Computed values

W$_2$MoSe$_2$S$_4$ (space group #156); r2SCAN+rVV10 shifted to the HSE06 gap; ordinary refractive index at 589 nm 4.79; real part of the refractive index for E ∥ c at 589 nm 3.05
InTeSe (space group #14); r2SCAN+rVV10 shifted to the HSE06 gap; refractive index at 589 nm in a direction 24° from the a axis 3.61; refractive index n$_b$ at 589 nm 5.77; refractive index (589 nm, 42° from c) 4.47